| compound | system | functional | remark | result |
|---|---|---|---|---|
| homogeneous gas reaction in which MoOCl4 and Si2H6 swap ligands to yield MoH(O)Cl3 and SiH3SiH2Cl | - | transition-state theory with Eckart tunneling on CCSD(T)//ωB97X-D3(BJ) | not checked against measurements; part of the path wasn't followed, so the barrier may be higher; its basis overbinds saddles with such heavy atoms, so the barrier is probably too low | base-10 logarithm of the limiting high-pressure rate constant k_∞ in cm³ molecule⁻¹ s⁻¹ at 100 °C -24.3; base-10 logarithm of the limiting high-pressure rate constant k_∞ in cm³ molecule⁻¹ s⁻¹ at 200 °C -22.2; base-10 logarithm of the limiting high-pressure rate constant k_∞ in cm³ molecule⁻¹ s⁻¹ at 300 °C -20.8; base-10 logarithm of the limiting high-pressure rate constant k_∞ in cm³ molecule⁻¹ s⁻¹ at 400 °C -19.8 |
| gas-phase reaction CoCp(CO)2 + Si(OH)(NH2)3 → Co(OSi(NH2)3)(CO)2 + CpH | second reactant: a molecular model of a silanol on nitride; surface modeled: silicon nitride | transition-state theory with Eckart tunneling on ωB97M-V//ωB97X-D3(BJ) | not checked against measurements; another of the model's groups binds in the highest saddle, which may lie too low; needs a change of spin, so may be far slower | triplet-channel log₁₀[k_∞(100 °C)/(cm³ molecule⁻¹ s⁻¹)] -25.3; triplet-channel log₁₀[k_∞(200 °C)/(cm³ molecule⁻¹ s⁻¹)] -23.2; triplet-channel log₁₀[k_∞(300 °C)/(cm³ molecule⁻¹ s⁻¹)] -21.7; triplet-channel log₁₀[k_∞(400 °C)/(cm³ molecule⁻¹ s⁻¹)] -20.7 |
| gas-phase reaction NH3 + SiF(OSiH3)3 → HF + Si(NH2)(OSiH3)3 | second reactant: a molecular model of a fluoride; surface modeled: silica | transition-state theory with Eckart tunneling on CCSD(T)//ωB97X-D3(BJ) | not checked against measurements | base-10 logarithm of the limiting high-pressure rate constant k_∞ in cm³ molecule⁻¹ s⁻¹ at 100 °C -29.4; base-10 logarithm of the limiting high-pressure rate constant k_∞ in cm³ molecule⁻¹ s⁻¹ at 200 °C -26.2; base-10 logarithm of the limiting high-pressure rate constant k_∞ in cm³ molecule⁻¹ s⁻¹ at 300 °C -24.0; base-10 logarithm of the limiting high-pressure rate constant k_∞ in cm³ molecule⁻¹ s⁻¹ at 400 °C -22.4 |
| the gas-phase reaction MoO2Br2 + Si(OH)(CH3)(OSiH3)2 → MoO2(OSi(CH3)(OSiH3)2)Br + HBr | second reactant: a molecular model of a silanol beside a methyl; surface modeled: a low-k organosilicate | transition-state theory with Eckart tunneling on r²SCAN-D4//ωB97X-D3(BJ) | not checked against measurements | base-10 logarithm of the limiting high-pressure rate constant k_∞ in cm³ molecule⁻¹ s⁻¹ at 100 °C -20.1; base-10 logarithm of the limiting high-pressure rate constant k_∞ in cm³ molecule⁻¹ s⁻¹ at 200 °C -19.5; base-10 logarithm of the limiting high-pressure rate constant k_∞ in cm³ molecule⁻¹ s⁻¹ at 300 °C -19.1; base-10 logarithm of the limiting high-pressure rate constant k_∞ in cm³ molecule⁻¹ s⁻¹ at 400 °C -18.8 |